Computed values

## wurtzite GaN (P63mc), Fe on Ga's site next to interstitial H, charge 0, spin 2, about Cs symmetry, nucleus: Ga with 4 N at 1.92 to 1.96 Å, 3.4 Å from the atom with the most spin
DD-PBE0 on HSE06 geometries results
remark: the isotropic part lacks core polarization
A_iso(⁶⁹Ga): 12.5 MHz
dipolar hyperfine coupling T(⁶⁹Ga) (A∥ = A_iso + 2T): 1.20 MHz